Simulation summary

Within rev-vdW-DF2, the reaction SiH4* + Cl* → SiH3* + HCl* on Ru/Si-terminated CsCl-type RuSi(110) precovered with 7.2 Cl per nm² (0.97 nm² cell) (remark: the surface itself rearranges; the layer rearranges into a higher form than its reference, and a lower one may exist) is found to have a Si-H bond length in the transition state (breaking bond) of 2.20 Å, a H···Cl distance in the TS geometry (bond making) of 1.51 Å, a magnitude of the imaginary vibrational wavenumber at the saddle point, slab kept rigid of 456 1/cm, a q_ads(TS), net Bader charge of 0.11 e and a ΔE_ZPE‡ for the forward reaction of -0.11 eV.
Within rev-vdW-DF2, the surface dissociation step SiH₂N(CH₃)₂* + * → SiHN(CH₃)₂* + H* on Co/Si-terminated CoSi₂(110) is found to have a Si-H bond length in the transition state (breaking bond) of 2.18 Å, a magnitude of the imaginary vibrational wavenumber at the saddle point, slab kept rigid of 405 1/cm and a q_ads(TS), net Bader charge of 0.20 e.
Within rev-vdW-DF2, Si₃H₈(ads) → SiH₃SiH₂SiH₂(ads) + H(ads) on TiSi₂(111) (C54 phase, Si termination, I precoverage 5.9 nm⁻²) (1.36 nm² surface supercell) (remark: the layer has a lower arrangement that the search missed; the layer rearranges into a higher form than its reference, and a lower one may exist) is found to have a Si-H bond length in the transition state (breaking bond) of 2.01 Å, a magnitude of the imaginary vibrational wavenumber at the saddle point, slab kept rigid of 6 1/cm, a q_ads(TS), net Bader charge of -0.43 e and a ΔE_ZPE‡ for the forward reaction of -0.05 eV.
cyclo[CH(SiH₃)CHCHCHCH]* → cyclo[CH(SiH₂)CHCHCHCH]* + H* on the Mo/Si-terminated tetragonal MoSi₂(110) surface was studied in rev-vdW-DF2 (remark: an earlier saddle may be higher), where its Si-H bond length in the transition state (breaking bond) equals 2.20 Å, its magnitude of the imaginary vibrational wavenumber at the saddle point, slab kept rigid equals 122 1/cm, its q_ads(TS), net Bader charge equals -0.65 e and its ΔE_ZPE‡ for the forward reaction equals -0.07 eV.
Within rev-vdW-DF2, the reaction SiH2Cl2* → SiHCl2* + H* on Si-terminated Mo3Si(110) precovered with 8.9 Si per nm² (1.35 nm² cell) is found to have a Si-H bond length in the transition state (breaking bond) of 1.59 Å, a magnitude of the imaginary vibrational wavenumber at the saddle point, slab kept rigid of 46 1/cm, a q_ads(TS), net Bader charge of -0.11 e and a ΔE_ZPE‡ for the forward reaction of -0.02 eV.
Within rev-vdW-DF2, SiH₂Cl₂(ad) → SiHCl₂(ad) + H(ad) on Co/Si-terminated CoSi(100) precovered with PF₃ at 4.3 × 10¹⁴ cm⁻² (1.17 nm² surface supercell) is found to have a Si-H bond length in the transition state (breaking bond) of 2.21 Å, a magnitude of the imaginary vibrational wavenumber at the saddle point, slab kept rigid of 364 1/cm, a q_ads(TS), net Bader charge of -0.10 e and a ΔE_ZPE‡ for the forward reaction of -0.05 eV.
SiH₂Cl₂* dissociation into SiHCl₂* and H* on Si-terminated NbSi₂(101̄2) with 6.5 preadsorbed Br atoms per nm² (1.53 nm² surface supercell) was studied in rev-vdW-DF2 (remark: the surface itself rearranges; the layer rearranges into a higher form than its reference, and a lower one may exist), where its Si-H bond length in the transition state (breaking bond) equals 2.16 Å, its magnitude of the imaginary vibrational wavenumber at the saddle point, slab kept rigid equals 230 1/cm, its q_ads(TS), net Bader charge equals -0.77 e and its ΔE_ZPE‡ for the forward reaction equals -0.10 eV.
Within rev-vdW-DF2, the SiH₃Cl* → SiH₂Cl* + H* step on RhSi(011) with Si termination, MnP prototype, axes b < a < c, and 10.1 F per nm² preadsorbed (1.58 nm² surface supercell) (remark: the layer has a lower arrangement that the search missed; the saddle has no imaginary mode on a rigid slab; the surface itself rearranges; counts from the reactant's rearranged layer; may include a further rebuilding of the surface; the saddle is mainly another motion than the bond's breaking) is found to have a Si-H bond length in the transition state (breaking bond) of 1.50 Å, a q_ads(TS), net Bader charge of 0.15 e and a ΔE_ZPE‡ for the forward reaction of 0.00 eV.
the reaction SiH4* → SiH3* + H* on Si-terminated PtSi(011) (axes b < a < c) precovered with 5.7 F per nm² (1.58 nm² cell) was studied in rev-vdW-DF2 (remark: the layer has a lower arrangement that the search missed; the surface itself rearranges; counts from the reactant's rearranged layer), where its Si-H bond length in the transition state (breaking bond) equals 2.10 Å, its magnitude of the imaginary vibrational wavenumber at the saddle point, slab kept rigid equals 174 1/cm, its q_ads(TS), net Bader charge equals 0.42 e and its ΔE_ZPE‡ for the forward reaction equals -0.02 eV.
the reaction SiH3N(CH3)2* → SiH2N(CH3)2* + H* on Ni-terminated δ-Ni2Si(100) (axes b < a < c) precovered with 2.9 PF3 per nm² (1.05 nm² cell) was studied in rev-vdW-DF2 (remark: the layer rearranges into a higher form than its reference, and a lower one may exist), where its Si-H bond length in the transition state (breaking bond) equals 2.02 Å, its magnitude of the imaginary vibrational wavenumber at the saddle point, slab kept rigid equals 323 1/cm, its q_ads(TS), net Bader charge equals 0.22 e and its ΔE_ZPE‡ for the forward reaction equals -0.09 eV.
the reaction Si₃H₈* + Cl* → SiH₃SiH₂SiH₂* + HCl* on Ni/Si-terminated NiSi(111) precovered with 6.9 Cl per nm² (1.16 nm² surface supercell) was studied in rev-vdW-DF2 (remark: the surface itself rearranges), where its Si-H bond length in the transition state (breaking bond) equals 1.96 Å, its H···Cl distance in the TS geometry (bond making) equals 1.57 Å, its magnitude of the imaginary vibrational wavenumber at the saddle point, slab kept rigid equals 763 1/cm, its q_ads(TS), net Bader charge equals -0.19 e and its ΔE_ZPE‡ for the forward reaction equals -0.13 eV.